Calculated properties

AM05+U predicts that VCoBa2O6 [Pmm2, #25] has a net spin moment of 0.3 Bohr magnetons per atom. PBEsol predicts that CuInW2O8 [C2/c] (+6.75% shear strain between [001] and [010]) has a ⟨d_NN⟩ of 1.897 Å, a shortest O–neighbor distance in the first coordination shell of 1.813 Å and a maximum distance from O to its first-shell neighbors of 2.293 Å. SevenNet-0 (machine-learned potential) predicts that Li2CS3 [C2/m] has a ΔH_f of -0.5 eV atom⁻¹. RPBE predicts that Al2CS [R-3m, #166] (remark: doubtful: it includes the strain energy of another functional's geometry) has a ΔH_f of -0.3 eV atom⁻¹. r2SCAN predicts that Sn4CuAg11 [Fmm2, #42] has a volume of 18 A^3/atom. PBEsol gives BaNa2NBr [P4/mmm, #123] (+3% biaxial strain parallel to (110)) a density of states within about 0.2 eV of the Fermi energy of 0.304 states/eV per atom, a strain energy E_s of 8.717 meV atom⁻¹ and a half-trace of the in-plane stress tensor (compression negative) of 1.847 GPa. non-SCC DFTB (tight binding) predicts that zinc-blende silicon carbide has a total energy with respect to the P63mc structure (form 1) of -5.37 meV atom⁻¹. PET-OMAD-S (machine-learned potential) predicts that BiY2O2 [I4/mmm, #139] (+0.75% biaxial strain parallel to (001)) has a volume of 20 A^3/atom.